DFT results

Q: What does PET-OMat-S (machine-learned potential) give for La6ZnBi2 (space group No. 189)?
A: The lowest zone-center optical phonon frequency (negative if imaginary) is 35.49 cm-1.

Q: What does PBEsol give for Mg3Hf2 (space group No. 166)?
A: The lowest zone-center optical phonon frequency (negative if imaginary) is 61.74 cm-1.

Q: What does PET-OMat-S (machine-learned potential) give for Sc6Sb3AsSe2 (space group No. 12)?
A: The lowest zone-center optical phonon frequency (negative if imaginary) is 80.05 cm-1.

Task: estimate the PBEsol result for ScZnIn2 (space group No. 63).
Answer: lowest zone-center optical phonon frequency (negative if imaginary) 58.63 cm-1

Q: What does r2SCAN give for Cs3RbK2Sb2 (space group P3m1)?
A: The lowest zone-center optical phonon frequency (negative if imaginary) is 29.64 cm-1.

Task: estimate the PBEsol result for Fe3Co2Ni (space group No. 156) (remark: not the ground state).
Answer: lowest zone-center optical phonon frequency (negative if imaginary) 79.40 cm-1

Q: What does PBEsol give for Sr6AlSb2 (space group P-62m)?
A: The lowest zone-center optical phonon frequency (negative if imaginary) is 56.85 cm-1.

Task: estimate the PET-OMat-S (machine-learned potential) result for ordered Hf0.5Ti0.5MoN2 (space group No. 12).
Answer: lowest zone-center optical phonon frequency (negative if imaginary) 129.3 cm-1

Q: What does PBEsol give for CaLa5Au6 (space group No. 71)?
A: The lowest zone-center optical phonon frequency (negative if imaginary) is 19.31 cm-1.

Task: estimate the PBEsol result for HfTi2V2N5 (space group No. 139).
Answer: lowest zone-center optical phonon frequency (negative if imaginary) 101.3 cm-1

Q: What does PET-MAD-S 1.6 (machine-learned potential) give for RhPd2In6 (space group No. 164)?
A: The lowest zone-center optical phonon frequency (negative if imaginary) is 38.95 cm-1.

Task: estimate the PBEsol result for Cu2P (space group No. 129).
Answer: lowest zone-center optical phonon frequency (negative if imaginary) 48.73 cm-1

Q: What does PBEsol give for IrNiO4 (space group No. 109)?
A: The lowest zone-center optical phonon frequency (negative if imaginary) is 83.04 cm-1.

Task: estimate the PET-OMAD-S+D3(BJ) (machine-learned potential) result for Cs2CuAuBr6 (space group No. 139).
Answer: lowest zone-center optical phonon frequency (negative if imaginary) 36.44 cm-1

Task: estimate the PET-MAD-S 1.6 (machine-learned potential) result for Ba2Pd6SiAs (space group No. 166).
Answer: lowest zone-center optical phonon frequency (negative if imaginary) 40.65 cm-1

Q: What does PET-MAD-S 1.6 (machine-learned potential) give for Zr5Se4 (space group No. 87)?
A: The lowest zone-center optical phonon frequency (negative if imaginary) is 85.47 cm-1.

Task: estimate the PET-MAD-S 1.6 (machine-learned potential) result for CsMgBi (space group No. 129).
Answer: lowest zone-center optical phonon frequency (negative if imaginary) 47.80 cm-1

Q: What does PET-MAD-S 1.6 (machine-learned potential) give for ordered AlP0.6As0.4 (space group No. 5)?
A: The lowest zone-center optical phonon frequency (negative if imaginary) is 132.0 cm-1.

Task: estimate the EAM (force field) result for CoAg2Cu (space group No. 160).
Answer: lowest zone-center optical phonon frequency (negative if imaginary) 58.47 cm-1

Task: estimate the PET-OMat-S (machine-learned potential) result for TiNb2Mo3 (space group No. 123).
Answer: lowest zone-center optical phonon frequency (negative if imaginary) 58.47 cm-1

Q: What does PBEsol give for Fe2Ni3Cu (space group No. 123)?
A: The lowest zone-center optical phonon frequency (negative if imaginary) is 113.3 cm-1.

Q: What does PBEsol give for ordered CdS0.2Se0.8 (space group No. 119)?
A: The lowest zone-center optical phonon frequency (negative if imaginary) is 34.37 cm-1.

Task: estimate the PET-OMAD-S (machine-learned potential) result for Sc3CP (space group Cmcm).
Answer: lowest zone-center optical phonon frequency (negative if imaginary) 153.0 cm-1

Q: What does PET-OMAD-S (machine-learned potential) give for ScZrRuIr (space group No. 216)?
A: The lowest zone-center optical phonon frequency (negative if imaginary) is 164.6 cm-1.

Task: estimate the rVV10 result for CaMnCl4 (space group No. 10).
Answer: lowest zone-center optical phonon frequency (negative if imaginary) 69.99 cm-1

Task: estimate the MACE-MPA-0 (machine-learned potential) result for Pt4GaSn (space group No. 123).
Answer: lowest zone-center optical phonon frequency (negative if imaginary) 67.56 cm-1

Q: What does PBEsol give for Pt2Pd5 (space group C2/m)?
A: The lowest zone-center optical phonon frequency (negative if imaginary) is 90.44 cm-1.

Q: What does rVV10 give for CrMn3Te8 (space group No. 166)?
A: The lowest zone-center optical phonon frequency (negative if imaginary) is 67.66 cm-1.

Q: What does SevenNet-0 (machine-learned potential) give for Ca2RhN2 (space group I4/mmm)?
A: The lowest zone-center optical phonon frequency (negative if imaginary) is 113.5 cm-1.

Q: What does MACE-MPA-0+D3(BJ) (machine-learned potential) give for Na2HOBr (space group No. 11)?
A: The lowest zone-center optical phonon frequency (negative if imaginary) is 57.53 cm-1.

Task: estimate the MACE-MPA-0 (machine-learned potential) result for Ta2AlO6 (space group No. 136).
Answer: lowest zone-center optical phonon frequency (negative if imaginary) 54.77 cm-1

Task: estimate the PBEsol result for Au6Cu7 (space group R-3m).
Answer: lowest zone-center optical phonon frequency (negative if imaginary) 33.35 cm-1